{"compound": "gaseous CHF3", "system": "name: trifluoromethane", "method": "B2GP-PLYP-D3(BJ)//ωB97X-D3(BJ)", "remark": "not checked against measurements; the ion is at best metastable", "adiabatic EA with the anion optimized to a complex of weakly interacting fragments [eV]": -0.86, "vertical detachment energy of the anion (weakly bound fragments) [eV]": 3.43}
{"compound": "symmetric (301)[010] tilt boundary of a rutile SnO2 bicrystal", "method": "DFT-HSE06", "remark": "not checked against measurements", "work of separation into two free surfaces [J m-2]": 2.78}
{"compound": "N2O adsorbed on Ir(111) precovered with 2.9 CH2CHCH2 per nm²", "system": "1.03 nm² cell", "method": "optB88-vdW//rev-vdW-DF2", "remark": "the same calculation in rev-vdW-DF2 missed its lab check on clean surfaces", "energy of adsorption (negative = exothermic) [eV]": -0.95, "change in E_ads with respect to the pristine surface (positive = less strongly bound) [eV]": -0.36}
{"compound": "polar o-HfO2 co-doped on the cation sublattice with Gd (3.12%) and Ta (3.12%)", "system": "stress-free, one quasi-random Hf30GdTaO64 cell, uniform polarization reversal with the polar and spacer layers swapping roles", "method": "HSE06 on r²SCAN+rVV10 geometries", "remark": "another path to the same state is lower; 4f levels left out", "calculated VBM–CBM gap (at the transition state) [eV]": 5.82}
{"compound": "beta-Si3N4", "space_group": "P63/m", "system": "Hg on Si's site, net spin 2 μB at charge 0 and 1 μB at charge -1", "method": "DFT-r2SCAN", "remark": "such energies were too low in their lab check", "Eem for electron capture at q = 0 (vertical, if radiative) [eV]": 4.05, "E_abs for hole photoemission to the valence band from q = 0 (vertical) [eV]": 0.94}
{"compound": "GaAs", "space_group": "F-43m", "system": "As PKA, bonded to 4 Ga, 144-atom cell at 0 K, kicked along [-0.08 -1 -0.75], 33° from pointing at a bonded neighbour, on a line that passes 0.6 Å from the As atom 4.0 Å ahead, one trajectory after a recoil of 24.8 eV", "method": "r²SCAN molecular dynamics", "PKA kinetic energy at t = 5.55 fs [eV]": 23.56, "PKA kinetic energy at t = 8.46 fs [eV]": 21.77, "PKA kinetic energy at t = 13.12 fs [eV]": 17.59, "PKA kinetic energy at t = 18.35 fs [eV]": 14.08, "PKA kinetic energy at t = 27.89 fs [eV]": 12.76, "PKA kinetic energy at t = 40.5 fs [eV]": 8.65}
{"compound": "isolated neutral Cu–Y diatomic system", "system": "lowest electronic state found, the interaction energy over the bare nuclei's repulsion", "method": "scalar-relativistic r²SCAN", "remark": "not checked against measurements", "Coulomb screening factor for atoms 0.25 Å apart": 0.176, "Coulomb screening factor for atoms 0.3 Å apart": 0.136, "Coulomb screening factor for atoms 0.35 Å apart": 0.106, "Coulomb screening factor for atoms 0.4 Å apart": 0.0845, "Coulomb screening factor for atoms 0.45 Å apart": 0.0679, "Coulomb screening factor for atoms 0.5 Å apart": 0.0550}
{"compound": "amorphous oxide of In and Zn in the atomic ratio 1:1", "system": "In atom (bonded to 6 O at 2.08 to 2.50 Å), defect-free, quenched sample 2", "method": "HSE06 on r²SCAN geometries", "remark": "such values missed their lab check, which had only other elements; a learned potential made the glass", "C_Q(¹¹⁵In) [MHz]": -264}
{"compound": "reaction RhOCl2(g) + e⁻ → RhOCl⁺(g) + Cl(g) + 2e⁻", "method": "r²SCAN-D4//ωB97X-D3(BJ)", "remark": "not checked against measurements; a ground state's spin is unsure", "thermochemical onset at 0 K [eV]": 12.98}
{"compound": "ligand-exchange pathway from Co(CH2CHCH2)(CO)3 + SiH2Cl2 to CoH(CO)3 + SiHCl2CH2CHCH2 in the gas phase", "method": "PBE0-D3(BJ)//ωB97X-D3(BJ)", "remark": "not checked against measurements; part of the path wasn't followed, so the barrier may be higher", "298 K activation enthalpy for the singlet channel measured from the separated-reactant asymptote [kJ mol⁻¹]": 97.7}
{"compound": "HfO2:Zr in the polar orthorhombic phase at 50% cation substitution, the dopants filling adjacent (100) cation planes in turn", "system": "stress-free, Hf16Zr16O64 cell", "method": "HSE06 on r²SCAN+rVV10 geometries", "calculated VBM–CBM gap (counting any defect levels) [eV]": 5.70}
{"compound": "Ag(O2CH)(g) + e⁻ → Ag(g) + O2CH⁻(g)", "method": "B2GP-PLYP-D3(BJ)//ωB97X-D3(BJ)", "remark": "not checked against measurements", "thermochemical onset at 0 K [eV]": -0.41}
{"compound": "aqueous Ti(OH)3-OTi(OH)3 + HF reaction (Ti–O cleavage, TiO2 cluster model)", "system": "3 further explicit waters, etchant at 1 mol/L, a path on which the metal first binds the new group", "method": "LC-ωPBE-D3(BJ)/SMD//B3LYP-D4", "remark": "this method missed its lab check; includes the metal's uptake of water; the metal may hold too few waters; forms with a further bridge, which can be much lower, were left out", "Gibbs energy change ΔG for forming the prereaction complex from the separated reactants at 25 °C [kJ mol⁻¹]": 20.6, "Gibbs free energy of the first intermediate (bond intact, new non-water ligand on the metal) relative to the separated reactants at 25 °C [kJ mol⁻¹]": -22.8, "free energy of the second transition state (3 hydrogen transfers) with respect to the isolated reactants at 25 °C [kJ mol⁻¹]": 14.5, "second-intermediate free energy referenced to the free reactants (bond not yet broken, entering group other than water bonded to the metal, 25 °C) [kJ mol⁻¹]": -7.1, "free energy at 25 °C of the third activated complex (cleavage of the Ti-O bond) with the separated reactants taken as zero [kJ mol⁻¹]": 18.3, "ΔG(separated reactants → product complex) at 25 °C [kJ mol⁻¹]": 6.9}
{"compound": "Zr at the coincidence-site interface formed by joining Cu(111) to Ru(0001)", "system": "substituting on the most open Cu site, one solute atom per 0.72 nm², matched at 13:12 surface cells, rotated by 16.1°, Ru strained by -2.7% and -2.7%", "method": "DFT-r2SCAN", "remark": "not checked against measurements; an idealized interface, with no sites tried inside the Ru", "solute segregation energy, referenced to a substitutional site in bulk Cu (negative values favour segregation) [eV]": -1.18}
{"compound": "single Au atom on suspended pristine single-layer h-BN, 4% biaxial tension applied", "system": "where it lands, in a periodic sheet of 72 atoms", "method": "r²SCAN+rVV10", "HOMO energy relative to the vacuum level on the atom's side [eV]": -5.28, "lowest unoccupied eigenvalue aligned to the electrostatic vacuum potential on the atom's side [eV]": -3.82}
{"compound": "an O vacancy in amorphous In-Ga-Zn oxide (In:Ga:Zn = 3:1:2)", "system": "mean over 3 sites with 1 In + 1 Ga + 2 Zn around the O site", "method": "DFT-HSE06", "remark": "a learned potential made the glass; not checked against measurements; the RPA puts such levels lower in energy; leaves out sites that trap nothing; some of its traps are shallow in r2SCAN, and may ionise in a larger cell", "+2/0 defect level depth below the conduction band edge (positive = below EC), after any hop to a lower-energy site in each charge state [eV]": -0.18}
{"compound": "reaction GeF2Cl(g) → GeF2(g) + Cl(g)", "method": "r²SCAN-D4//ωB97X-D3(BJ)", "remark": "not checked against measurements", "D_0 [eV]": 1.86}
{"compound": "TaH2Cp adsorbed on N-terminated ε-TaN(10-11)", "method": "rev-vdW-DF2", "d(Ta_ads–N_surf), shortest [Å]": 2.12, "shortest Ta-Ta bond length at the adsorbate/surface interface [Å]": 2.89, "d(H_ads–Ta_surf), shortest [Å]": 1.90, "longest tantalum-carbon bond length in the adsorbate [Å]": 2.43, "max. C-C bond length (adsorbate) [Å]": 1.43, "longest tantalum-hydrogen bond length in the adsorbate [Å]": 1.89}
{"compound": "the reaction cyclo[CH2CH2CH2CH2CH2CH2]* → cyclo[CH2CH2CH2CH2CH2CH]* + H* on Si-terminated tetragonal WSi2(112)", "method": "RPBE//rev-vdW-DF2", "remark": "not checked against measurements", "reaction energy with each species adsorbed separately [eV]": -0.61}
{"compound": "Cl-terminated Si(100)-(2×1) (one Cl per dimer atom) vs. a-SiO2 (4.1 OH/nm²)", "system": "initial uptake of Ge2H6 with no inhibitor, precursor at 10 Pa", "method": "transition-state theory on rev-vdW-DF2//r²SCAN+rVV10 (no better than guessing on published processes)", "remark": "this method missed its lab check on sticking probabilities; first steps on ideal surfaces, not a film's selectivity; one patch of a glass that a learned potential made; the limits are for a further step that takes 1 s or no time; the slab has a lower form; this approach missed its lab check on selectivity; uptake on Cl-terminated Si may be too low", "lower bound on log10 of the ratio of the uptake rate on Cl-terminated Si to that on SiO2 at 400 °C": -8.7, "lower bound on log10 of the ratio of the uptake rate on Cl-terminated Si to that on SiO2 at 500 °C": -9.3, "lower bound on log10 of the ratio of the uptake rate on Cl-terminated Si to that on SiO2 at 600 °C": -9.8, "upper limit of log10 selectivity (ratio of uptake rates) for Cl-terminated Si over SiO2 at 400 °C": -0.7, "upper limit of log10 selectivity (ratio of uptake rates) for Cl-terminated Si over SiO2 at 500 °C": -0.6, "upper limit of log10 selectivity (ratio of uptake rates) for Cl-terminated Si over SiO2 at 600 °C": -0.5}
{"compound": "(101) face of alpha-cristobalite SiO2 carrying 4.9 hydroxyls per square nanometre as single silanols", "system": "surface Si atom (bonded to 3 O, and to F of the adsorbate; 1.8 Å below the adsorbate-free surface's top heavy atom) beside reacted PF5 (split into F4HOP (with OH from the slab, with no bond to the surface) and F (on Si)), coverage 0.61 per nm²", "method": "HSE06 ΔSCF on r²SCAN+rVV10 geometries", "remark": "its lab check passed, but had no case like this; other products may be lower", "Si 2p3/2 binding energy (referenced to the vacuum level of the adsorbate-free surface, calibrated to one measured line) [eV]": 109.13, "Si 2p3/2 core-level shift with respect to the substrate line [eV]": 0.43}
{"compound": "C", "space_group": "Fd-3m", "system": "O on C's site, charge +1, spin 1/2, about C3v symmetry, nucleus: C with 4 C at 1.53 to 1.54 Å, 3.71 Å from the atom with the most spin, mean of 3 alike", "method": "DFT-HSE06", "smallest-magnitude principal value of the ¹³C hyperfine tensor [MHz]": 9.46, "A(¹³C) principal value (second largest in magnitude) [MHz]": 9.62, "principal ¹³C hyperfine coupling constant of largest magnitude [MHz]": 13.8, "core contribution to A_iso(¹³C) [MHz]": -0.92}
{"compound": "[In(CH3S)(H2O)5]²⁺ in aqueous solution", "system": "distorted octahedral, singlet, ligand bound by 1 thiol S; ligand, in any protonation state: methanethiolate", "method": "ωB97M-V/SMD//B3LYP-D4 with no outer waters", "Wiberg bond order from In to the ligand's thiol S": 0.89, "WBI_min(In–OH2)": 0.27, "WBI_max(In–OH₂)": 0.28}
{"compound": "O2(ads) → 2 O(ads) on acac-covered Rh(111) (1.9 ligands nm⁻²)", "system": "1.57 nm² cell, acac: acetylacetonate", "method": "RPBE//rev-vdW-DF2", "transition-state energy relative to the adsorbed reactant [eV]": 0.11, "reverse barrier height, Eb,rev, from products at infinite separation on the surface [eV]": 2.44}